Computed values

With r2SCAN+SOC, we obtain for AgIn$_4$LiSn$_2$Sr$_2$ (Aem2, #39) (2/2 SL) a density of states N(E) averaged over approximately E$_F$ ± 0.4 eV of 0.221 states/eV per atom.
Calculations on Br$_2$ILa (P2$_1$/m, #11) with DFT-PBEsol yield a mean atomic volume of 32.5 Å^3/atom.
Calculations on CuCNSe (P63mc) with DFT-HSE06 yield an electron effective mass m* of 0.46 m0.
Calculations on PdPtZn2O4 (R-3m) (2 + 2 superlattice) with DFT-r2SCAN yield a density of states N(E) averaged over approximately E$_F$ ± 0.4 eV of 0.596 states/eV per atom.
With DFT-r2SCAN, we obtain for As$_2$LaTe$_2$Y (P2$_1$/m, #11) (2/2 SL) an average distance from Y to its 9 nearest neighbors of 3.178 Å and an average distance from La to its 9 nearest neighbors of 3.260 Å.
Calculations on AsSbSc$_2$ (R-3m, #166) with DFT (LDA) yield a density of states N(E) averaged over approximately E$_F$ ± 0.4 eV of 0.223 states/eV per atom.
Calculations on As$_2$Pt$_2$Yb (Fmmm, #69) with PET-OMat-S (machine-learned potential) yield a formation energy of -0.67 eV per atom.
With LAK, we obtain for FeHf$_4$Ir$_2$Mn (P4/mmm, #123) (1/1 SL) a mean atomic volume of 17.1 Å^3/atom.
With DFT-r2SCAN, we obtain for Co$_4$CuTa (F-43m, #216) a ρ of 11.02 g/cm^3, a mean distance to the closest neighbouring atom of 2.471 Å, an a of 6.614 Å and an average distance from Ta to its 16 nearest neighbors of 2.772 Å.
With DFT-HSE06, we obtain for FeGaMnNi$_4$Si (P4/mmm, #123) (3/3 SL) a density of states N(E) averaged over approximately E$_F$ ± 0.4 eV of 0.199 states/eV per atom, a spin polarisation near the Fermi level of 24.73 % and a largest local magnetic moment (spin contribution) of 3.903 μB.
Calculations on a two-dimensional crystal of AsSe$_3$Sn (two monolayers in the same orientation, selenium above selenium) with r2SCAN+D3(BJ) yield an a of 3.837 Å, a mean distance to the closest neighbouring atom of 2.699 Å, a geometric thickness (center to center of the outermost atoms) of 16.84 Å and a center-to-center interlayer distance of 10.21 Å.
With PBEsol+SOC, we obtain for HfMn$_2$Nb (P4/mmm, #123) a density of states N(E) averaged over approximately E$_F$ ± 0.4 eV of 0.864 states/eV per atom, a largest local magnetic moment (spin contribution) of 0.357 μB and a largest orbital moment magnitude on any atom of 0.008 μB.
With DFT-PBEsol, we obtain for AuCdCoTa (I-4m2, #119) a formation energy of 0.13 eV per atom.
Calculations on Pd3In (Pm-3m) with DFT-HSE06 yield a computed energy band gap of 0.00 eV.
Calculations on CdMgSe$_2$ (I-42d, #122) with BLYP yield a harmonic mean of the directional hole effective masses of 0.375 m0.
With DFT-PBEsol, we obtain for PdPtNi2Ge2 (P21/m) (2 + 2 superlattice) a formation energy of -0.47 eV per atom.
Calculations on NiAs-type titanium(II) selenide with DFT (LDA) yield a density of states N(E) averaged over approximately E$_F$ ± 0.4 eV of 0.593 states/eV per atom.
Calculations on AlLu$_3$O (Pm-3m, #221) with DFT-PBEsol yield a density of states N(E) averaged over approximately E$_F$ ± 0.4 eV of 0.594 states/eV per atom.
Calculations on tetragonal strontium molybdate(VI) with DFT-HSE06 yield a computed energy band gap of 5.22 eV.
Calculations on AsHfV$_2$ (Cmcm, #63) with DFT-PBEsol yield a density of states N(E) averaged over approximately E$_F$ ± 0.4 eV of 0.643 states/eV per atom.
With DFT-r2SCAN, we obtain for Sr2La2LiCuS2Te4 (Amm2) (1 + 1 superlattice) a formation energy of -1.75 eV per atom.
With DFT (LDA), we obtain for Ti2MgZnGa2 (P-3m1) (2 + 2 superlattice) a mean atomic volume of 15.2 Å^3/atom.
With DFT-r2SCAN, we obtain for AgPtRh (P2/m, #10) (1/1 SL) an average distance from Pt to its 12 nearest neighbors of 2.773 Å and an average distance from Rh to its 12 nearest neighbors of 2.779 Å.
Calculations on B$_8$CrW (P2/m, #10) (1/1 SL) with DFT-r2SCAN yield an average distance from Cr to its 12 nearest neighbors of 2.192 Å and an average distance from W to its 12 nearest neighbors of 2.264 Å.
Calculations on Co$_4$Cu$_3$Ni$_3$Pt$_2$ (Pmm2, #25) (1/1 SL) with SevenNet-0 (machine-learned potential) yield a polycrystalline shear modulus in the Voigt-Reuss-Hill approximation of 56.85 GPa, an isotropic Young's modulus in the Voigt–Reuss–Hill (VRH) scheme of 155.1 GPa, a Poisson's ratio ν$_H$ in the Hill approximation of 0.364, a v$_L$ (polycrystal) of 4.832 km s⁻¹, a speed of sound (shear waves, polycrystal) of 2.235 km s⁻¹ and a θ$_D$ from elastic constants of 326.7 K.
With DFT-r2SCAN, we obtain for BaSb$_2$ (P2$_1$/m, #11) a density of states N(E) averaged over approximately E$_F$ ± 0.4 eV of 0.185 states/eV per atom.
With DFT-r2SCAN, we obtain for Mn$_2$Ni$_2$Pt (P4/n, #85) (2/2 SL) a formation energy of 0.19 eV per atom.
With DFT-PBEsol, we obtain for Ba$_2$BrCINP (Pm, #6) (2/2 SL) (remark: doubtful) a harmonic mean of the directional hole effective masses of 1.807 m0.
Calculations on AlInK$_2$Sb$_2$ (P2/m, #10) (2/2 SL) with PET-OMAD-S (machine-learned potential) yield a mean atomic volume of 33.8 Å^3/atom.
Calculations on FeZr$_2$ (I4/mmm, #139) with DFT-PBEsol yield a total magnetic moment per atom of 0.23 Bohr magnetons per atom.
With HSE12s, we obtain for rock-salt zinc monoselenide a computed energy band gap of 0.00 eV. Measurements on ZnSe (F-43m) find a band gap of 2.67 eV (300 K, direct).
With DFT-r2SCAN, we obtain for SnGeO4 (I-4m2) (remark: doubtful) a harmonic mean of the directional hole effective masses of 2.814 m0.